compound	space group	system	functional	remark	result	experiment
Rb2PdF2Cl2	Pmm2	neutral chlorine interstitial, 28-atom cell	DFT-r2SCAN	-	net spin moment of the cell 1 μB; largest spin moment on one atom 0.351 μB	-
NbMo2Pt	Ama2	-	DFT (LDA)	doubtful: it includes the strain energy of another functional's geometry	formation energy -0.21 eV per atom	-
TiTa6Nb2	P-3m1	-	DFT-PBEsol	-	bulk modulus 192 GPa	-
SrPbCdO2Cl2	Cm	selenium at the chlorine position (next to 2 Cd and 2 Sr), 1 in 8	r2SCAN+rVV10	-	net spin moment of the cell 1 μB; largest spin moment on one atom 0.333 μB	-
LaYInGa	P4mm	(110) surface, 5.2 Å film	DFT (LDA)	-	density of states within about 0.2 eV of the Fermi level 0.945 states/eV per atom	-
ordered InP0.5As0.25Sb0.25	I-4	selenium at the arsenic position, 1 in 5	DFT-HSE06	doubtful: it includes the strain energy of another functional's geometry	substitution energy 0.04 eV	-
Hf3Cu2Zn3	P-62m	-	DFT-PBEsol	-	density of states within about 0.4 eV of the Fermi level 0.793 states/eV per atom	-
In6AsSb5	C2	neutral vacant antimony site (site 2 of 5), 36-atom cell, from the pure elements	DFT-HSE06	doubtful: it includes the strain energy of another functional's geometry	formation energy 2.67 eV	-
MgMo2Si2	P4/mbm	titanium at the molybdenum position, 1 in 12	DFT-PBEsol	-	density of states within about 0.4 eV of the Fermi level 0.281 states/eV per atom	-
RhPtNi2Ge2	P4mm	-	DFT-PBEsol	-	formation energy -0.45 eV per atom	-
RaAgPoF(101) surface	P4/nmm	8.4 Å film	DFT-HSE06	-	ionization energy 2.89 eV	-
ordered Cd0.25Mg0.125Zn0.625Te	Cm	-	DFT-HSE06	-	mean distance from Zn to its 4 nearest neighbours 2.675 Å; mean distance from Mg to its 4 nearest neighbours 2.774 Å	-
ordered LiTe0.5S1.5(001) surface	P21/c	11.5 Å film	DFT-HSE06	-	ionization energy 5.98 eV	-
Hf6C	P-31m	germanium at the carbon position, 1 in 4	DFT-r2SCAN	-	density of states within about 0.4 eV of the Fermi level 0.746 states/eV per atom	-
BaMg	-	film with its surfaces parallel to the (101) planes, about 12 Å thick, with Sr for the outermost Ba	DFT-HSE06	-	density of states within about 0.2 eV of the Fermi level 0.735 states/eV per atom	-
MnGa4	Im-3m	aluminum at the manganese position, 1 in 8	DFT-r2SCAN	-	substitution energy 2.92 eV	-
La2AgSi	-	film with its surfaces parallel to the (010) planes, about 9 Å thick (on the ordered crystal's own axes), with Au for the outermost Ag	DFT-r2SCAN	-	density of states within about 0.2 eV of the Fermi level 1.008 states/eV per atom	-
Heusler MnCo2Sn	-	lithium at the cobalt position, 6.25% Li	DFT-r2SCAN	-	density of states within about 0.4 eV of the Fermi level 0.454 states/eV per atom; spin polarisation near the Fermi level 2.59 %; net spin moment of the cell 42.72 μB; largest spin moment on one atom 3.549 μB	-
Sr2Cu4ZnSi3	P-4m2	neutral Si vacancy (5-fold site), 30-atom cell	DFT-r2SCAN	-	mean outward shift of the defect site's first shell of neighbours 0.394 Å; largest shift of a host atom 0.549 Å	-
MnFe4PdNi4	P4mm	Co substituting for Ni (site 3 of 4), 12.5% Co	DFT-PBEsol	-	density of states within about 0.4 eV of the Fermi level 0.985 states/eV per atom; spin polarisation near the Fermi level -25.09 %; net spin moment of the cell 34.18 μB; largest spin moment on one atom 3.182 μB	-
AlB2-type CrB2(10-11) surface	P6/mmm	9.6 Å film	DFT-HSE06	doubtful: the run may have ended in a false, metastable or unconverged electronic or spin state	work function 4.93 eV	CrB2 (hexagonal, P6/mmm): work function = 3.4 eV
TaV2N(010) surface	C2/m	8.7 Å film	DFT-r2SCAN	-	surface energy 2.42 J/m²	-
KRhTe2(11-20) surface	R3m	8.2 Å film	DFT-r2SCAN	-	ionization energy 3.69 eV	-
BaO8Cl2	Fddd	neutral oxygen interstitial, 44-atom cell	DFT-HSE06	-	theoretical widest gap near the Fermi level 6.503 eV; theoretical gap between filled and empty levels 6.503 eV	-
B2 CoGa	Pm-3m	germanium at the cobalt position, 1 in 16	DFT-PBEsol	-	density of states within about 0.4 eV of the Fermi level 0.565 states/eV per atom; spin polarisation near the Fermi level 7.67 %; net spin moment of the cell 4.709 μB; largest spin moment on one atom 0.435 μB	-
Hf5Te4(110) surface	I4/m	15.0 Å film	N12	doubtful: it includes the strain energy of another functional's geometry	surface energy 0.57 J/m²	-
Mn2Zr2CGe2(100) surface	I4/mmm	9.5 Å film	DFT (LDA)	doubtful: it includes the strain energy of another functional's geometry	surface energy 2.42 J/m²	-
cubic Laves phase LaAl2	Fd-3m	Pb substituting for Al, 1 in 32	r2SCAN-L	-	density of states within about 0.4 eV of the Fermi level 0.547 states/eV per atom	-
Ti2NbSi6(001) surface	C222	19.7 Å film	DFT-HSE06	-	density of states within about 0.2 eV of the Fermi level 0.337 states/eV per atom	-
ordered Hf0.5Zr0.25Ti0.25Se2	P2/m	two-dimensional (2D) nanosheet, 2 layers	HSE06+D3	-	cleavage energy 0.27 J/m²	-
Ca3In4Ge2	P31m	lead at the indium position (12-fold site), 1 in 12	DFT-r2SCAN	-	density of states within about 0.4 eV of the Fermi level 0.342 states/eV per atom	-
La3AuS6	P-1	(110) surface, 7.1 Å film	DFT-HSE06	-	ionization energy 5.90 eV	-